Q: What does isotropic Eliashberg theory in PBEsol give for DyRhBi in No. 216?
A: The superconducting temperature by isotropic Eliashberg theory is 1.4 K.

In experiments on ThN (Fm-3m), the superconducting temperature is 3.3 K.
Task: estimate the isotropic Eliashberg theory in PBEsol result for rock-salt thorium nitride.
Answer: superconducting temperature by isotropic Eliashberg theory 1.1 K

Q: What does isotropic Eliashberg theory in PBEsol give for Ti3O in P6322?
A: The superconducting temperature by isotropic Eliashberg theory is 3.1 K.

When YZn (Pm-3m) is measured, the superconducting temperature is 0.33 K.
Task: estimate the isotropic Eliashberg theory in PBEsol result for B2 YZn in No. 221.
Answer: superconducting temperature by isotropic Eliashberg theory 3.6 K